{"formula": "Ge2SiC", "sg": "Pm", "case": "neutral C vacancy (site 1 of 3), 24-atom cell, from the pure elements", "xc": "optB88-vdW", "remark": "doubtful: it includes the strain energy of another functional's geometry", "formation energy [eV]": -0.27}
{"formula": "TiNb", "sg": "I4/mmm", "case": "neutral Ti-on-Nb antisite (site 2 of 2), 32-atom cell, Ti-rich", "xc": "PET-MAD-S 1.6 (machine-learned potential)", "formation energy [eV]": 0.27}